DFT results

PBEsol on HSE06 geometries predicts that nitrogen-site fluorine next to gallium-site manganese in GaN (charge +2, spin 2, about Cs symmetry, nucleus: Ga with 4 N at 1.94 to 1.97 Å, 3.3 Å from the atom with the most spin) has a ⁶⁹Ga quadrupolar coupling constant C_Q of 6.59 MHz and an atomic spin population (Voronoi partitioning) of 0.012 electrons.